DFT results

Crystal  Symmetry  Case  Method  Result
ZrLuPSe  R3m, rhombohedral  on the lattice of ScZrPSe  rev-vdW-DF2  DOS within ~0.2 eV of E$_F$ 0.283 states/eV per atom; avg. Fermi velocity v$_F$ 3.503 10⁵ m/s
SnSTe  P6$_3$mc, hexagonal  +2% uniaxial strain along [1-100]  PBEsol+D3(BJ)  DOS within ~0.2 eV of E$_F$ 0.283 states/eV per atom
Hf2TiSe6  P-3m1  on the lattice of Hf2TiS6  vdW-DF-cx  DOS within ~0.2 eV of E$_F$ 0.235 states/eV per atom
Ta$_4$Ti  R$\bar{3}$m, rhombohedral  -  DFT (LDA)  DOS within ~0.2 eV of E$_F$ 1.499 states/eV per atom